Calculated properties

We ran r²SCAN+rVV10 on the Mössbauer hyperfine parameters of 237Np in Ba₂BeNpSe₅ [Cmc2₁] and found that its isomer shift against NpAl2 (Np) is 0.00 mm/s.

When LaFeO₂(O₂) [P1̄] is calculated with r²SCAN+U shifted to the HSE06 gap, the onset of direct absorption at 1 per μm is 3.72 eV, the calculated onset above band gap is 0.28 eV, the onset of direct absorption at 10 per μm is 3.92 eV, the direct absorption at 589 nm is 0.00 per μm and the efficiency of an ideal solar cell 0.5 μm thick by direct absorption is 0.5 %.

When Ca₂Ir₃Ge₄ [Cmce] is calculated with r²SCAN, the mean Bader basin volume (Ca) is 12.6 Å³, the mean Bader basin volume (Ir) is 21.9 Å³ and the mean Bader basin volume (Ge) is 16.8 Å³.

We ran r²SCAN+U on Eu(NH₃)₂(BH₄)₂ [Pbcn] and found that its mean spins with what they induce (Eu) is 7 μB.